Simulation summary

The Sn_Zr defect in monoclinic zirconium dioxide in P21/c (charge +1, spin 1/2, about C1 symmetry, nucleus: Zr with 7 O at 2.04 to 2.25 Å, 2.22 Å from the atom with the most spin) was studied in HSE06, where its ⁹¹Zr quadrupole coupling constant C_Q equals -17.8 MHz, its η equals 0.89, its Voronoi spin population of the atom equals -0.012 electrons, its s contribution to the site's PAW-sphere spin magnetisation equals -0.002 electrons, its l = 1 component of the spin population in the atom's PAW sphere equals -0.001 electrons and its d-orbital spin population in the atom's PAW sphere equals -0.009 electrons.